With DFT-r2SCAN, we obtain for Mn2CeB6 (Immm) an average volume of cerium atoms by Bader partitioning of 16.6 Å3, an average volume of manganese atoms by Bader partitioning of 8.8 Å3 and an average volume of boron atoms by Bader partitioning of 8.1 Å3.